We ran r²SCAN on orthorhombic Tb₂Mg₃Ni₂ [Cmmm, No. 65] and found that its field gradient Vzz (Ni) is 5.89 ×10²¹ V/m², its field gradient's asymmetry (Ni) is 0.66, its quadrupole coupling size (Ni) is 23.1 MHz and its highest NQR line (Ni) is 12.4 MHz.
We ran r²SCAN on NbFeB2 [Pnma] and found that its elastic constant (C11) is 458 GPa, its elastic constant (C12) is 140 GPa, its elastic constant (C13) is 116 GPa, its elastic constant (C22) is 524 GPa, its elastic constant (C23) is 155 GPa and its elastic constant (C33) is 510 GPa.
We ran r²SCAN on tetragonal TiPd₁₄Ag [P4/mmm, No. 123] and found that its plasma frequency is 4.46 eV, its rms Fermi velocity is 3.49 ×10⁵ m/s, its resistivity times mean free path is 10.4 ×10⁻¹⁶ Ω m², its lowest plasma frequency is 3.89 eV, its highest plasma frequency is 4.73 eV and its resistivity times mean free path along best axis is 9.64 ×10⁻¹⁶ Ω m².
When tetragonal LaRuPdGe₂ [I4̄m2, No. 119] is calculated with r²SCAN, the mean Bader basin volume (La) is 21.5 Å³, the mean Bader basin volume (Ru) is 19.2 Å³, the mean Bader basin volume (Pd) is 18.6 Å³ and the mean Bader basin volume (Ge) is 17.8 Å³.
We ran HSE on MgMnV5O12 [P1] and found that its computed band gap is 1.8 eV.
We ran r²SCAN on tetragonal DyZn₁₂ [I4/mmm, No. 139] and found that its permittivity at 633 nm (ε1) is 3.9 and its permittivity at 633 nm (ε2) is 34.
We ran r²SCAN on monoclinic Cs₂Be₂O₃ [P2₁/c, No. 14] and found that its formation energy is -2.2 eV per atom.
When tetragonal AgIn₃As₂Te₂ [P4̄m2, No. 115] is calculated with r²SCAN+rVV10, the permittivity at 633 nm (ε1) is 14 and the permittivity at 633 nm (ε2) is 5.3.